Computed values

| formula | space group | case | functional | remark | γ_surf [J m⁻²] |
|---|---|---|---|---|---|
| Zr2PdSi2 | Immm | (100) surface, 3.8 Å film | HISS | doubtful: it includes the strain energy of another functional's geometry | 2.3 |